Calculated properties

Crystal & Space group & Case & Functional & Remark & Result \\
\hline
monoclinic Ti4C3 & C2/m & - & HSE06 & - & calculated E_g 0.0 eV \\
NaY2AgSe4 & P2/m & - & MS2 & doubtful & electron effective mass m* 0.59 m_0 \\
zinc-blende SiGe & - & - & LDA & - & Poisson's ratio (Hill) 0.220; Vickers hardness (empirical model) 8.758 GPa; polycrystalline P-wave velocity 6.387 km s⁻¹; aggregate shear-wave velocity V_S 3.826 km s⁻¹; Debye characteristic temperature from elastic data 456.0 K \\
tetragonal MgZn2O3 & I-4m2 & +2% (001) biaxial strain, out-of-plane dimension fixed & r2SCAN & - & mean nearest-neighbour distance 1.997 Å; d_min(O–first shell) 1.990 Å; longest O–X distance (X = first-shell neighbor) 2.008 Å \\
monoclinic AgInSSe & Cc & - & r2SCAN & - & electron effective mass m* 0.10 m_0 \\
cubic LiYAuTl & F-43m & - & PBEsol & - & G_VRH 38.71 GPa; Hill-averaged Young's modulus 99.91 GPa; stiffness matrix element C11 107.4 GPa; stiffness matrix element C12 65.64 GPa; stiffness matrix element C44 58.45 GPa; Poisson's ratio (Hill) 0.291 \\
ScSbSe & P4/nmm & +4.5% uniaxial strain along [001], other dimensions held & r2SCAN & - & mean nearest-neighbour distance 2.812 Å; d_min(Sb–first shell) 2.988 Å; longest Sb–X distance (X = first-shell neighbor) 3.179 Å \\
tetragonal HfAg5 & P4/mmm & (001) in-plane biaxial strain of +1% & r2SCAN & without LO-TO splitting & top zone-centre optical mode 163 cm-1 \\
rhombohedral SrGaB2O6 & R-3 & - & r2SCAN & - & heat of formation -2.4 eV per atom \\
trigonal GePb2Te3 & P-3m1 & - & PBEsol & - & lowest zone-center optical phonon frequency (negative if imaginary) 27.07 cm-1 \\
cubic W2MoRu & Fm-3m & - & HSE06 & - & calculated E_g 0.0 eV \\
tetragonal Mg5CdZn4Sn2 & I4/mmm & - & LDA & - & density of states within about 0.4 eV of the Fermi energy 0.337 states/eV per atom \\
tetragonal AgBO2 & I-42d & - & r2SCAN & - & lowest zone-center optical phonon frequency (negative if imaginary) 108.1 cm-1; lattice thermal conductivity at room temperature, averaged over x, y and z 8.382 W m-1 K-1; phonon thermal conductivity κ_ph in the plane normal to c at room temperature 8.496 W m-1 K-1; phonon thermal conductivity along the c-axis at room temperature 8.152 W m-1 K-1; average κ_L at room temperature (isotopically pure) 8.480 W m-1 K-1 \\
HgPbS2 & P-4m2 & - & N12 & - & electron effective mass m* 0.30 m_0 \\
tetragonal GaVO4 & I-4 & - & HSE12 & - & calculated E_g 5.6 eV \\
Zr6CSb & R-3 & - & r2SCAN+rVV10 & - & volume per atom 21 A^3/atom \\
rhombohedral Sr2NiCu & R3m & - & r2SCAN & - & heat of formation 0.0 eV per atom \\
In2Ga2PSb3 & P3m1 & -1.6% uniaxial strain along [0001] & r2SCAN & - & volume per atom 30 A^3/atom \\
rhombohedral HgSiF6 & R-3 & - & HSE06 & without LO-TO splitting & top zone-centre optical mode 695 cm-1 \\
orthorhombic Mg2Cd3S4Se & Imm2 & +1.5% (001) biaxial strain, out-of-plane dimension fixed & HSE06 & - & calculated E_g (direct) 2.571 eV \\
orthorhombic Ca2MgSe3 & Immm & - & PBEsol & without LO-TO splitting & top zone-centre optical mode 227 cm-1 \\
rhombohedral LaAlIn2O6 & R-3 & - & optPBE-vdW & without LO-TO splitting & top zone-centre optical mode 584 cm-1 \\
trigonal CaMg2Sb2 & P-3m1 & +3% (0001) biaxial strain, out-of-plane dimension fixed & LDA & - & E_strained − E_unstrained 15.59 meV per atom; mean in-plane normal stress in the tension-positive convention 3.193 GPa \\
RbSr2O6I & R-3 & - & r2SCAN & - & average electronic part of the relative permittivity 3.043; isotropically averaged refractive index n(λ → ∞) 1.744; extraordinary minus ordinary refractive index 0.013 \\